DFT results

formula & symmetry & system & functional & remark & result & measured \\
\hline
Co3PtGeSi3 & R3 & - & r²SCAN & doubtful: the average over energy may be far from the value at the Fermi level itself, and can even change the other way & density of states within about 0.4 eV of the Fermi level 0.359 states/eV per atom & - \\
L10 NiPt & P4/mmm & (110) surface, 9.5 Å film & GGA-PBEsol & - & mean distance to the nearest neighbour 2.565 Å; distance between the film's outermost nuclei 7.536 Å; shortest distance between two atoms 2.540 Å & - \\
orthorhombic MgAl3B8 & Pmmm, orthorhombic & neutral Al-site vacancy (V_Al) (site 2 of 2), periodic cell with 48 atoms & GGA-PBEsol & - & mean outward shift of the defect site's first shell of neighbours 0.009 Å; largest shift of a host atom 0.098 Å & - \\
TiWGe2Si2 & C2 & (100) surface, 6.2 Å film & GGA-PBEsol & - & density of states within about 0.2 eV of the Fermi level 0.711 states/eV per atom & - \\
hexagonal molybdenum phosphide (MoP) & P-6m2, hexagonal & (11-20) face, slab thickness = 4.9 Å & GGA-PBE & doubtful & density of states within about 0.2 eV of the Fermi level 0.391 states/eV per atom & - \\
trigonal Mg3Hg2ZnS6 & P3m1, trigonal & Li at the Hg position (Li_Hg) (site 1 of 2), substituted fraction x = 1/6 & GGA-PBE & - & lattice constant a 4.039 Å; lattice constant c 19.88 Å; mean distance from the doped site to its 4 nearest neighbours 2.424 Å; change in volume per atom -1.767 % & - \\
Pt4SSe7 & Pm & As substituting for Se (site 5 of 5), 7.14% As & r²SCAN & - & density of states within about 0.4 eV of the Fermi level 0.173 states/eV per atom & - \\
rhombohedral BiSbSe2Te & R3m, rhombohedral & sheet, 3 ML & LDA & - & electron affinity 4.9 eV & - \\
BiRuO3 & R3c & neutral O vacancy, 30-atom cell & GGA-PBE & doubtful & density of states within about 0.4 eV of the Fermi level 0.630 states/eV per atom & - \\
low cristobalite (silica) & - & (001) face, slab thickness = 5.3 Å & HSE & - & ionization energy 9.1 eV & SiO2 (amorphous): ionisation energy = 9.4 eV \\
Hg3Te2Br2 & I213 & Sb substituting for Te, 1 in 8 & GGA-PBEsol & - & computed gap between filled and empty levels 0.100 eV & - \\
L10 CuNi & P4/mmm, tetragonal & - & rev-vdW-DF2 & doubtful & density of states within about 0.2 eV of the Fermi level 1.099 states/eV per atom & - \\
orthorhombic zinc germanium nitride (100) & Pna2_1, orthorhombic & slab thickness = 10.9 Å & PET-MAD-S 1.6+D3(BJ) (machine-learned potential) & - & surface energy 2.1 J/m2 & - \\
Ga3AlAs4 & Cm & - & GGA-PBE & - & formation energy -0.4 eV/atom & - \\
W3MoS8 & P-6m2 & neutral S vacancy (site 1 of 4), 48-atom cell & PBE+D3(BJ) & - & mean outward shift of the defect site's first shell of neighbours -0.046 Å; largest shift of a host atom 0.052 Å & - \\
HfTe2 & P-3m1 & sheet, 2 layers & PBE+D3(BJ) & - & cleavage energy 0.5 J/m2 & - \\
rhombohedral PbCdTe2 (11-20) & R-3m, rhombohedral & slab thickness = 6.6 Å & GGA-PBEsol & - & mean distance to the nearest neighbour 2.906 Å; distance between the film's outermost nuclei 4.564 Å; shortest distance between two atoms 2.786 Å & - \\
orthorhombic NbW (100) & Cmmm, orthorhombic & slab thickness = 8.0 Å & GGA-PBEsol & - & work function 4.0 eV & - \\
YNbO4 & P21 & - & MACE-MPA-0 (machine-learned potential) & - & shear modulus (Hill average) 63.23 GPa; Young's modulus (Hill average) 163.0 GPa; Poisson's ratio (Hill average) 0.289; longitudinal speed of sound in a polycrystal 6.266 km/s; transverse speed of sound in a polycrystal 3.413 km/s; elastic Debye temperature 488.0 K & - \\
beta-GaSe & P63/mmc & sheet, 2 layers & LDA & - & electron affinity 4.4 eV & GaSe (phase not stated): electron affinity = 3.35 eV \\
Ni & Fm-3m & (111) surface, 8.0 Å film & PW91 & - & density of states within about 0.2 eV of the Fermi level 1.860 states/eV per atom; spin polarisation near the Fermi level -81.20 %; largest spin moment on one atom 0.662 μB & - \\
rhombohedral InBP2 (11-20) & R3m, rhombohedral & slab thickness = 5.5 Å & PET-OMat-S (machine-learned potential) & - & surface energy 0.1 J/m2 & - \\
orthorhombic Fe3Co2Ni (100) & Cmmm, orthorhombic & slab thickness = 7.6 Å & GGA-PBE & - & net magnetic moment 2.1 μB/atom & - \\
HfZrTi2Se8 & Pmm2 & In substituting for Ti (site 1 of 2), 1 in 4 & revPBE & doubtful: it includes the strain energy of another functional's geometry & substitution energy 2.3 eV & - \\
trigonal ordered Ge0.5SiSn0.5C & P3m1, trigonal & Al at the Si position (Al_Si) (site 2 of 4), substituted fraction x = 1/12 & PET-OMat-S (machine-learned potential) & - & substitution energy 0.1 eV & - \\
trigonal GeSSe & P3m1, trigonal & sheet, 1 ML & PBE+D3(BJ) & doubtful & ionization energy 5.9 eV & - \\
tetragonal ordered SrZr0.5Ti0.5O3 & I4/m, tetragonal & N at the O position (N_O) (6-fold site), substituted fraction x = 1/18 & r²SCAN & - & computed widest gap near the Fermi level 2.032 eV; computed gap between filled and empty levels 0.000 eV & - \\
CuPt-ordered GaP0.5As0.5 (11-20) & - & slab thickness = 3.9 Å & HSE06@PBE & - & electron affinity 3.4 eV & - \\
NbWSe4 & P-6m2 & Bi substituting for W, 1 in 4 & GFN1-xTB (tight binding) & doubtful: it relaxed to a cell whose proportions differ from the given one's by over 8% & density of states within about 0.4 eV of the Fermi level 0.693 states/eV per atom & - \\
L21 Co2FeAl & - & Ga at the Fe position (Ga_Fe), substituted fraction x = 1/8 & GGA-PBE & doubtful: the average over energy may be far from the value at the Fermi level itself, and can even change the other way & spin polarisation near the Fermi level 10.04 % & - \\
triclinic SnPbGe2Si20 & P1, triclinic & - & GGA-PBE & - & volume 22 Å³/atom & - \\
orthorhombic platinum digermanide (PtGe2) & Pnnm, orthorhombic & (010) face, slab thickness = 12.4 Å & SevenNet-l3i5 (machine-learned potential) & - & surface energy 0.8 J/m2 & - \\